Computed values

Formula & Symmetry & System & Theory & Mean nearest-neighbor distance d$_{NN}$(S) [Å] & Mean nearest-neighbor distance d$_{NN}$(Se) [Å] \\
\hline
C2 Cu2 N2 S1 Se1 & Pm, #6 & superlattice, 1/1 stacking & HSE & 1.666 & 1.818 \\